Computed values

compound; space group; method; result
Mn13(As3O6)4(OH)14; P-1; r2SCAN+U+rVV10; bulk modulus 23 GPa
Cu₄(SeO₃)(SeO₄)₃; Pm; r2SCAN+U+rVV10; volume 12.5 Å³/atom
LiZn₃S₃Cl; Pmn2₁; r2SCAN+rVV10; formation energy -1.22 eV/atom
Mn₃Al₄Si₃; Im3̄m; r²SCAN; net magnetic moment 0.62 μB/atom